Computed values

According to GGA-PBEsol, SnHfSi₂O₈ (space group #44) (5 GPa) has a unit cell dimension a of 6.354 angstrom, a length of lattice vector b of 6.289 angstrom, a unit-cell parameter c of 5.927 angstrom, a volumetric mass density of 6.750 g/cm³, a mean NN distance of 1.801 angstrom and an average nearest-neighbor distance at the 6-coordinate Hf site of 2.030 angstrom.

According to GGA-PBEsol, Ta₃NbO₁₀ (space group #38) has a unit cell dimension a of 7.143 angstrom, a length of lattice vector b of 7.135 angstrom, a unit-cell parameter c of 9.469 angstrom, a volumetric mass density of 5.477 g/cm³, a mean NN distance of 1.866 angstrom and a d_min(Nb–first shell) of 1.855 angstrom.